According to GFN1-xTB (tight binding), rhombohedral Ge1 Si7 in R3, rhombohedral (+0.8% biaxial strain in the (0001) plane) has a DOS near E$_{F}$ (about ±0.2 eV) of 0.104 states/eV per atom, an elastic strain energy of 0.994 meV per atom and an average in-plane stress (tensile positive) of 1.012 GPa. At the SCAN level, orthorhombic Ag3 As1 in Pmm2, orthorhombic (+2% biaxial strain in the (001) plane) shows a DOS near E$_{F}$ (about ±0.2 eV) of 0.303 states/eV per atom and an average electron speed at the Fermi level of 7.405 10⁵ m/s. According to vdW-DF-cx, orthorhombic Cu3 Ni3 Sn2 in Amm2, orthorhombic has a DOS near E$_{F}$ (about ±0.2 eV) of 0.551 states/eV per atom. According to GFN1-xTB (tight binding), TiSe2 in P42/nmc (on the lattice of ZrSe2) (remark: doubtful) has a DOS near E$_{F}$ (about ±0.2 eV) of 1.942 states/eV per atom. According to PBEsol, monoclinic Al3 N1 P1 Sb1 in Cm, monoclinic (+1% uniaxial strain along [100]) has a DOS near E$_{F}$ (about ±0.2 eV) of 0.180 states/eV per atom, an elastic strain energy of 0.787 meV per atom and a stress along the uniaxial loading direction (positive for tension) of 1.366 GPa. At the LDA level, hexagonal Sn1 Te4 W1 in P$\bar{6}$m2, hexagonal shows a DOS near E$_{F}$ (about ±0.2 eV) of 0.370 states/eV per atom. At the rev-vdW-DF2 level, SnCd3Se2Te2 in P4mm shows a DOS near E$_{F}$ (about ±0.2 eV) of 0.277 states/eV per atom. At the SCAN level, TaWS2Se2 in P3m1 (+3% biaxial strain in the (0001) plane) shows a DOS near E$_{F}$ (about ±0.2 eV) of 0.420 states/eV per atom. At the PBEsol level, hexagonal I2 P2 Sb1 Ta1 in P$\bar{6}$m2, hexagonal shows a DOS near E$_{F}$ (about ±0.2 eV) of 0.444 states/eV per atom. According to PBE, trigonal Ag3 As1 Li3 P1 in P3m1, trigonal (+1% uniaxial strain along [0001], other dimensions held) has a DOS near E$_{F}$ (about ±0.2 eV) of 0.042 states/eV per atom. At the LDA level, hexagonal In1 Nb1 S4 in P$\bar{6}$m2, hexagonal (+1.6% biaxial strain in the (0001) plane) shows a DOS near E$_{F}$ (about ±0.2 eV) of 1.100 states/eV per atom. At the PBEsol level, rhombohedral Eu2 Se1 Te1 in R$\bar{3}$m, rhombohedral (remark: doubtful) shows a DOS near E$_{F}$ (about ±0.2 eV) of 0.445 states/eV per atom and a spin polarization near the Fermi level of 87.88 %.